r2SCAN+rVV10 run on Zn_2 cluster adsorbed on Rh(111), most stable configuration found, no reaction with the surface (remark: this method missed its lab check; the slab's magnetism may be an artefact) finished: energy gain per atom on clustering of isolated adatoms (positive if clustering is favorable) = 0.05 eV, adatom detachment energy (one atom, final state an isolated adatom) = 0.09 eV, excess energy per atom relative to the bulk metal = -0.46 eV, cohesive energy per atom of the adsorbed cluster, including its bonding to the surface, vs. free atoms (positive = bound) = 2.15 eV
DFT (PBEsol) run on Sb_4 cluster on a 1T-PtSe₂ monolayer, most stable configuration found, no reaction with the surface (remark: the same calculation in r2SCAN+rVV10 missed its lab check; the intact adatom is only metastable) finished: energy gain per atom on clustering of isolated adatoms (positive if clustering is favorable) = 1.80 eV, adatom detachment energy (one atom, final state an isolated adatom) = 2.83 eV
r2SCAN+rVV10 run on cluster of 6 Sn atoms on the 2×1-reconstructed Si(100) surface with one H adsorbed on each dimer atom, most stable configuration found, no reaction with the surface (remark: this method missed its lab check; the intact adatom is only metastable) finished: energy gain per atom on clustering of isolated adatoms (positive if clustering is favorable) = 1.74 eV
DFT (PBEsol) run on a 4-atom Co cluster on bare RuAl(110), lowest form found, unreacted with the surface (remark: the same calculation in r2SCAN+rVV10 missed its lab check; a larger cell may hold a lower, longer shape) finished: energy gain per atom on clustering of isolated adatoms (positive if clustering is favorable) = 0.27 eV, adatom detachment energy (one atom, final state an isolated adatom) = 0.69 eV, excess energy per atom relative to the bulk metal = 0.83 eV, cohesive energy per atom of the adsorbed cluster, including its bonding to the surface, vs. free atoms (positive = bound) = 4.99 eV, fragmentation energy into adsorbed clusters of 2 and 2 atoms = 1.13 eV
rev-vdW-DF2 run on 6-atom Zn nanocluster on β-Si₃N₄(101̄0) whose surface holds 4.5 NH₂ and 4.5 NH per nm², most stable configuration found, no reaction with the surface (remark: the same calculation in r2SCAN+rVV10 missed its lab check; a lower structure may have been missed; a cluster came too near its periodic image; the flat form may be barely stable, or a saddle) finished: energy gain per atom on clustering of isolated adatoms (positive if clustering is favorable) = 0.19 eV, adatom detachment energy (one atom, final state an isolated adatom) = 0.24 eV, excess energy per atom relative to the bulk metal = 0.72 eV, cohesive energy per atom of the adsorbed cluster, including its bonding to the surface, vs. free atoms (positive = bound) = 0.39 eV, fragmentation energy into adsorbed clusters of 4 and 2 atoms = 0.36 eV, fragmentation energy into adsorbed clusters of 3 and 3 atoms = 0.89 eV
rev-vdW-DF2 run on In_6/SiO₂(101) (α-cristobalite, 2.4 OSiMe3 nm⁻², 2.4 OH nm⁻²), most stable configuration found, no reaction with the surface (remark: the same calculation in r2SCAN+rVV10 missed its lab check; an atom lies within the surface; may include a change of the surface itself; includes the cost of raising sunken adatoms to the surface) finished: energy gain per atom on clustering of isolated adatoms (positive if clustering is favorable) = 1.04 eV
HSE06+D3(BJ)//r2SCAN+rVV10 run on a 2-atom Al cluster on hydroxylated monoclinic HfO2(-111), with 2.3 terminal OH and 2.3 bridging OH per nm², lowest form found, unreacted with the surface (remark: the same calculation in r2SCAN+rVV10 missed its lab check; rests on an intact structure that is metastable against reacting with the surface) finished: energy gain per atom on clustering of isolated adatoms (positive if clustering is favorable) = -0.02 eV, adatom detachment energy (one atom, final state an isolated adatom) = -0.03 eV, cohesive energy per atom of the adsorbed cluster, including its bonding to the surface, vs. free atoms (positive = bound) = 2.37 eV
RPBE run on Nb_5 cluster on Ru(0001) fully covered with H occupying the fcc hollow sites, most stable configuration found, no reaction with the surface (remark: the same calculation in r2SCAN+rVV10 missed its lab check; a larger cell may hold a lower, longer shape; rests on an intact structure that is metastable against reacting with the surface) finished: energy gain per atom on clustering of isolated adatoms (positive if clustering is favorable) = 0.22 eV, adatom detachment energy (one atom, final state an isolated adatom) = 0.21 eV, excess energy per atom relative to the bulk metal = 1.41 eV, cohesive energy per atom of the adsorbed cluster, including its bonding to the surface, vs. free atoms (positive = bound) = 4.98 eV, fragmentation energy into adsorbed clusters of 3 and 2 atoms = 1.28 eV
RPBE run on a 5-atom Sb cluster on bare TaC(100), lowest form found, unreacted with the surface (remark: the same calculation in r2SCAN+rVV10 missed its lab check) finished: energy gain per atom on clustering of isolated adatoms (positive if clustering is favorable) = -0.17 eV, adatom detachment energy (one atom, final state an isolated adatom) = -0.23 eV, cohesive energy per atom of the adsorbed cluster, including its bonding to the surface, vs. free atoms (positive = bound) = 2.45 eV, fragmentation energy into adsorbed clusters of 3 and 2 atoms = 0.73 eV
RPBE run on adsorbed 2-atom Ir cluster on the bare NiSi(010) surface, indexed in Pnma with the shortest axis as b, energetically lowest form found, including reactive binding to the surface (remark: the same calculation in r2SCAN+rVV10 missed its lab check; may include a change of the surface itself; it reacts with the surface, and a lower structure may well be missing; the thin slab distorts; the surface is metastable, as it has a lower form) finished: energy gain per atom on clustering of isolated adatoms (positive if clustering is favorable) = 0.05 eV
DFT (PBEsol) run on a 3-atom Ir cluster on hydroxylated α-Al2O3(0001), with 15.3 bridging OH per nm², lowest form found, unreacted with the surface (remark: the same calculation in r2SCAN+rVV10 missed its lab check; the intact adatom is only metastable) finished: energy gain per atom on clustering of isolated adatoms (positive if clustering is favorable) = 2.44 eV, adatom detachment energy (one atom, final state an isolated adatom) = 3.67 eV
DFT (PBEsol) run on Mg_2 on clean GaN(101̄0), most stable configuration found, no reaction with the surface (remark: the same calculation in r2SCAN+rVV10 missed its lab check; the intact adatom is only metastable) finished: energy gain per atom on clustering of isolated adatoms (positive if clustering is favorable) = 0.00 eV, adatom detachment energy (one atom, final state an isolated adatom) = 0.00 eV
DFT (PBEsol) run on cluster of 5 Ti atoms on a MoSe₂ monolayer, most stable configuration found, no reaction with the surface (remark: the same calculation in r2SCAN+rVV10 missed its lab check; rests on an intact structure that is metastable against reacting with the surface) finished: energy gain per atom on clustering of isolated adatoms (positive if clustering is favorable) = 1.47 eV, adatom detachment energy (one atom, final state an isolated adatom) = 1.77 eV, excess energy per atom relative to the bulk metal = 1.85 eV, cohesive energy per atom of the adsorbed cluster, including its bonding to the surface, vs. free atoms (positive = bound) = 3.97 eV, fragmentation energy into adsorbed clusters of 3 and 2 atoms = 1.51 eV
DFT (PBEsol) run on Pd_4 on clean RuO₂(110), most stable configuration found, no reaction with the surface (remark: the same calculation in r2SCAN+rVV10 missed its lab check; the slab's magnetism may be an artefact) finished: energy gain per atom on clustering of isolated adatoms (positive if clustering is favorable) = 0.82 eV, adatom detachment energy (one atom, final state an isolated adatom) = 1.54 eV, excess energy per atom relative to the bulk metal = 1.12 eV, cohesive energy per atom of the adsorbed cluster, including its bonding to the surface, vs. free atoms (positive = bound) = 3.33 eV, fragmentation energy into adsorbed clusters of 2 and 2 atoms = 1.88 eV
rev-vdW-DF2 run on Fe_5 on clean GaAs(110), most stable configuration found, no reaction with the surface (remark: the same calculation in r2SCAN+rVV10 missed its lab check; a larger cell may hold a lower, longer shape; rests on an intact structure that is metastable against reacting with the surface; the heaped form may be barely stable, or a saddle) finished: energy gain per atom on clustering of isolated adatoms (positive if clustering is favorable) = 0.59 eV, excess energy per atom relative to the bulk metal = 1.55 eV, cohesive energy per atom of the adsorbed cluster, including its bonding to the surface, vs. free atoms (positive = bound) = 3.48 eV, fragmentation energy into adsorbed clusters of 3 and 2 atoms = 0.78 eV
HSE06+D3(BJ)//r2SCAN+rVV10 run on Fe_2 on clean InP(110), energetically lowest form found, including reactive binding to the surface (remark: the same calculation in r2SCAN+rVV10 missed its lab check; an atom lies within the surface; the lowest form lies wholly beneath the top layer; it reacts with the surface, and a lower structure may well be missing) finished: energy gain per atom on clustering of isolated adatoms (positive if clustering is favorable) = -0.38 eV, cohesive energy per atom of the adsorbed cluster, including its bonding to the surface, vs. free atoms (positive = bound) = 2.87 eV